Computed values

When HgMo3Te3 [#176] is calculated with BEEF-vdW, the total magnetic moment per atom is 0.00 μB/atom.
When Ba3Ni2C6 [#166] is calculated with r²SCAN+rVV10, the formation energy from the elements is 0.03 eV per atom.